Task: estimate the r²SCAN on HSE06 geometries result for Y on Hf's site next to a vacancy of O in HfO2 (space group Pca21) (charge 0, spin 1/2, on the O site with 3 Hf at a mean 2.10 Å, about C1 symmetry, nucleus: Hf with 7 O at 2.04 to 2.26 Å, 3.51 Å from the atom with the most spin) (remark: the electron may be partly the host's own).
Answer: spin density integrated over the atom's Voronoi cell 0.006 electrons

Q: What does HSE06 hybrid DFT give for the (Li_i + Ga_Si) complex in alpha-quartz SiO2 (space group P3221, #154) (charge +1, spin 1/2, about C1 symmetry, nucleus: O with 2 Si at 1.59 to 1.64 Å, 2.52 Å from the atom with the most spin) (remark: HSE06, which gave the structure, may spread the hole too far)?
A: The ¹⁷O A_iso is -11.6 MHz, the ¹⁷O anisotropic hfi parameter (A∥ − a)/2 is -13.6 MHz, the ¹⁷O NQCC is -4.81 MHz, the asymmetry parameter η is 0.34, the spin density integrated over the atom's Voronoi cell is 0.073 electrons and the s-projected spin magnetization within the atom's PAW sphere is 0.002 electrons.